First-principles data

Y2O3 (space group P21/m) (-0.75% biaxial strain in the (010) plane) was studied in r2SCAN meta-GGA, where its longest O–X distance (X = first-shell neighbor) equals 2.675 Å and its lattice strain Δd/d_0 of the (010) planes equals 0.427 %.

beta-LiGaO2 (-1.5% [010] uniaxial strain) was studied in DFT (PBEsol), where its longest O–X distance (X = first-shell neighbor) equals 1.979 Å and its average Poisson strain equals 0.430 %.

SrPbZr2O6 (space group Pmm2) (+1.5% [010] uniaxial strain) was studied in DFT (PBEsol), where its longest O–X distance (X = first-shell neighbor) equals 2.207 Å and its average Poisson strain equals -0.399 %.

Within DFT (PBEsol), TaNbO5 (space group P21/m) (-4.5% biaxial strain in the (001) plane) is found to have a longest O–X distance (X = first-shell neighbor) of 2.328 Å and a lattice strain Δd/d_0 of the (001) planes of 3.841 %.

Zr3HfO8 (space group Pmm2) (+3% [001] uniaxial strain) was studied in r2SCAN meta-GGA, where its longest O–X distance (X = first-shell neighbor) equals 2.699 Å and its average Poisson strain equals -0.291 %.

TiSiO4 (space group C2) (biaxial ε_∥ = +1%, (001) plane) was studied in DFT (PBEsol), where its longest O–X distance (X = first-shell neighbor) equals 1.805 Å and its lattice strain Δd/d_0 of the (001) planes equals -1.095 %.

Within DFT (PBE), LaPb2NbO6 (space group Amm2) is found to have a longest O–X distance (X = first-shell neighbor) of 2.760 Å.

Within DFT (PBEsol), Mg2ZrO4 (space group Imma) is found to have a longest O–X distance (X = first-shell neighbor) of 2.135 Å.